At the r2SCAN meta-GGA level, the (0001) surface plane of Fe₃GaAl in R3̄m, #166 shows a surface energy σ of 1.6 J/m^2.
At the r2SCAN meta-GGA level, Al₄SiC₂ in Fd3̄m, #227 shows a ρ of 2.73 g/cm³, a ΔE vs. competing phases of 87 meV atom⁻¹ and an E_coh of 4.97 eV atom⁻¹.